Computed values

crystal  symmetry  system  theory  substitution energy [eV]
Rh2PtAl  I-4m2  Pb substituting for Al, 1 in 8  HSE06  2.42